Simulation summary

compound  space group  method  lattice constant a [Å]  lattice parameter b [Å]  unit cell dimension c [Å]  mass per unit volume [g cm⁻³]  mean nearest-neighbour (NN) spacing [Å]  shortest Se–neighbor distance in the first coordination shell [Å]
BaAg2TiSe4  I222  GGA-PBEsol  6.614  7.489  8.386  5.731  2.554  2.400